Computed values

With r2SCAN, we obtain for NiBe3P2 in No. 224 a shear elastic modulus of 70 GPa and a tensile modulus of 180 GPa.